Computed values

Within LAK, La2NiZnO6 (space group R-3) (remark: doubtful: it includes the strain energy of another functional's geometry) is found to have a formation enthalpy of -2.66 eV per atom. cubic Na2TaNbO6 (space group Fm-3m) was studied in MACE-MPA-0 (machine-learned potential), where its formation enthalpy equals -2.68 eV per atom. Within GGA-PBE, hexagonal CdZn2Te3 (space group P63mc) is found to have a formation enthalpy of -0.56 eV per atom. Within GGA-PBE, tetragonal CoCuIn2 (space group P4/mmm) (remark: not the ground state; doubtful: it includes the strain energy of another functional's geometry) is found to have a formation enthalpy of 0.17 eV per atom.